Computed values

formula  case  functional  remark  E_mix (reference: Hf3TiS8 and Zr3TiS8 sheets of the same type) [meV per atom]
HfZr2TiS8  ultrathin sheet  SCAN  doubtful: it includes the strain energy of another functional's geometry  -0.025